Computed values

| formula | symmetry | case | functional | remark | result |
|---|---|---|---|---|---|
| gas-phase reaction Nb2Cl10 → 2 NbCl5 | - | - | r²SCAN+rVV10//PBE0-D3(BJ) | not checked against measurements | ΔH_298 of dissociation 50.8 kJ/mol |
| indium gallium zinc oxide (InGaZnO4) | No. 10 | Re replacing Ga (Re(Ga)), Ga and Zn ordered in rows, charge +3, spin 1/2, about Cs symmetry, nucleus: Ga with 4 O at 1.84 to 1.93 Å, 3.29 Å from the atom with the most spin | HSE | the isotropic part lacks core polarization | gallium-69 hyperfine parameter along the principal axis of weakest coupling 59.8 MHz; middle principal value of A(⁶⁹Ga) by magnitude 60.5 MHz; ⁶⁹Ga principal hyperfine coupling constant (largest in magnitude) 70.6 MHz |